Compound	Space group	Case	Functional	Result
fergusonite LuNbO4	C2/c	-	hybrid DFT (HSE06)	mean Lu–neighbor distance (8 nearest neighbors) 2.330 angstrom
YLuBi2O8	C2	1 + 1 superlattice	hybrid DFT (HSE06)	mean Lu–neighbor distance (8 nearest neighbors) 2.343 angstrom; mean Y–neighbor distance (8 nearest neighbors) 2.363 angstrom